r²SCAN+SOC run on Sr2Au3AgAl4 in C222, no. 21, zinc atom occupying an aluminum lattice site (site 3 of 3), 1/12 substitution (remark: doubtful: it includes the strain energy of another functional's geometry) finished: substitution energy = 0.31 eV
r2SCAN run on UAsS(100) slab in P4/nmm, no. 129, 5.7 Å slab (remark: doubtful: it includes the strain energy of another functional's geometry) finished: surface energy = 1.08 J/m2